First-principles data

With r2SCAN, we obtain for Cd2SiSeS3 in P1 a lowest Γ-point phonon frequency excluding acoustic modes (imaginary reported as negative) of 60.29 1/cm.